According to DFT (PBEsol), a neutral vacant N site (next to 1 Cr, 4 Nb and 1 Ta) in tetragonal Ta₂NbCr₅N₄ [P4mm] (48-atom simulation cell) (remark: doubtful) has a DOS within ~0.4 eV of E_F of 0.454 states/eV per atom, a spin polarization near the Fermi level of 10.39 %, a net spin magnetization integrated over the cell of 7.64 μB and a highest spin moment of any atom of 2.022 μB.

At the TM level, a neutral H interstitial defect in monoclinic TaAu₄ [C2/m] (30-atom simulation cell) shows a DOS within ~0.4 eV of E_F of 0.590 states/eV per atom.

According to HISS, a neutral C interstitial in Fe3C [P6322] (24-atom cell) has a DOS within ~0.4 eV of E_F of 0.188 states/eV per atom, a spin polarization near the Fermi level of -38.70 %, a net spin magnetization integrated over the cell of 43.83 μB and a highest spin moment of any atom of 2.744 μB.

At the HISS level, Y2Co4GaGe3 [C222] shows a DOS within ~0.4 eV of E_F of 0.430 states/eV per atom.

At the r2SCAN meta-GGA level, a substitutional I impurity at the Cl site in monoclinic Rb₂WF₄Cl₂ [C2/m] (1 in every 8 substituted) shows a DOS within ~0.4 eV of E_F of 0.623 states/eV per atom.

At the DFT (PBEsol) level, a cubic ZrBi(001) slab [P2₁3] (film 11.5 angstroms in thickness) shows a DOS within ~0.4 eV of E_F of 0.672 states/eV per atom.

According to MS1, hexagonal Nb₃S₄ [P6₃/m] has a DOS within ~0.4 eV of E_F of 0.418 states/eV per atom.

According to OFR2, a neutral vacant As site (8-fold site) in tetragonal ordered SrAg₂Sb₀.₅As₁.₅ [P4̄m2] (30-atom simulation cell) has a DOS within ~0.4 eV of E_F of 0.247 states/eV per atom.

At the optB88-vdW level, a substitutional Zr impurity at the La site (4-fold site) in orthorhombic La₅Ru₂Sn [Fmmm] (1 in every 20 substituted) shows a DOS within ~0.4 eV of E_F of 0.905 states/eV per atom.

At the HSE06 hybrid DFT level, In substituting for Ga (9-fold site) in SrAu6Ga4 [P-6m2] (1 in 12) shows a DOS within ~0.4 eV of E_F of 0.294 states/eV per atom.

At the vdW-DF-C09 level, a substitutional Ge impurity at the As site in tetragonal BaIr₂BAs [I4mm] (1 in every 5 substituted) shows a DOS within ~0.4 eV of E_F of 0.365 states/eV per atom.

According to DFT (PBEsol), a neutral Zr-on-Ge antisite in monoclinic Zr₄GeP₂ [P2₁/m] (28-atom simulation cell) has a DOS within ~0.4 eV of E_F of 0.577 states/eV per atom.

At the r2SCAN meta-GGA level, a neutral H interstitial in IrPd3Ni4Si8 [Cm] (32-atom cell) shows a DOS within ~0.4 eV of E_F of 0.281 states/eV per atom.

At the DFT (PBEsol) level, hexagonal V₂RhC [P6₃/mmc] shows a DOS within ~0.4 eV of E_F of 0.750 states/eV per atom.

According to HISS, Hf3Zr3C2N4 [P3m1] has a DOS within ~0.4 eV of E_F of 0.210 states/eV per atom.

According to HSE06 hybrid DFT, a neutral Zn-on-Mg antisite in Ca2Mg3Zn [R-3m] (24-atom cell) has a DOS within ~0.4 eV of E_F of 0.528 states/eV per atom.

At the DFT (PBEsol) level, triclinic Hf₂Nb₇C₆ [P1] shows a DOS within ~0.4 eV of E_F of 0.342 states/eV per atom and an enthalpy of mixing ΔH_mix from the R3̄m end members Hf₃C₂ and Nb₃C₂ of -20.89 meV atom⁻¹.

According to DFT (PBEsol), tetragonal Zn₃Al [P4/mmm] has a DOS within ~0.4 eV of E_F of 0.310 states/eV per atom.

According to HISS, a neutral Mo vacancy (next to 6 As, 3 Mo and 2 Nb) in NbMo3As6 [Cm] (30-atom cell) has a DOS within ~0.4 eV of E_F of 0.273 states/eV per atom.

According to r²SCAN+SOC, a substitutional Bi impurity at the Ga site in hexagonal V₂GaC [P6₃/mmc] (1 in every 8 substituted) has a DOS within ~0.4 eV of E_F of 0.614 states/eV per atom.

According to DFT (PBEsol), a neutral vacant Ti site in orthorhombic TiIr₅ [Cmmm] (36-atom simulation cell) has a DOS within ~0.4 eV of E_F of 0.874 states/eV per atom.

According to r²SCAN+SOC, a neutral vacant Pt site (10-fold site) in monoclinic Pt₃Ni₅GeSi₃ [Pm] (24-atom simulation cell) has a DOS within ~0.4 eV of E_F of 0.259 states/eV per atom.

At the rev-vdW-DF2 level, a neutral vacant N site in rhombohedral Zr₃N [R3̄c] (32-atom simulation cell) shows a DOS within ~0.4 eV of E_F of 0.834 states/eV per atom.

At the vdW-DF3-opt1 level, orthorhombic Pd₃Ag₁₃ [Amm2] shows a DOS within ~0.4 eV of E_F of 0.267 states/eV per atom.

According to r2SCAN meta-GGA, tetragonal FeRh₅Pt₄ [P4/mmm] (remark: not the ground state; doubtful) has a DOS within ~0.4 eV of E_F of 1.292 states/eV per atom, a spin polarization near the Fermi level of -0.65 % and a highest spin moment of any atom of 3.307 μB.

At the r²SCAN+rVV10 level, a neutral B interstitial defect in monoclinic NbCr₂Se₆ [C2/m] (27-atom simulation cell) shows a DOS within ~0.4 eV of E_F of 0.322 states/eV per atom, a spin polarization near the Fermi level of 51.87 %, a net spin magnetization integrated over the cell of 16.14 μB and a highest spin moment of any atom of 2.943 μB.

At the LAK level, Y2Ni2Si [C2/m] shows a DOS within ~0.4 eV of E_F of 0.631 states/eV per atom.

According to SOGGA11, orthorhombic Mg₃Sc₄ [Fmmm] has a DOS within ~0.4 eV of E_F of 1.250 states/eV per atom.

According to HSE06 hybrid DFT, Li substituting for Au in PtPd2Au [C2/m] (1 in 9) has a DOS within ~0.4 eV of E_F of 0.826 states/eV per atom.

At the DFT (PBEsol) level, orthorhombic Pd₅Si [Cmcm] shows a DOS within ~0.4 eV of E_F of 0.709 states/eV per atom.

At the WC level, hexagonal ordered Ba₀.₅Sr₀.₅Au₃Ga₂ [P6/mmm] (remark: doubtful) shows a DOS within ~0.4 eV of E_F of 0.455 states/eV per atom.

According to DFT (PBEsol), hexagonal Sc₃Ir₂CoSn₃ [P6̄2m] has a DOS within ~0.4 eV of E_F of 0.598 states/eV per atom, a spin polarization near the Fermi level of -4.22 % and a highest spin moment of any atom of 0.156 μB.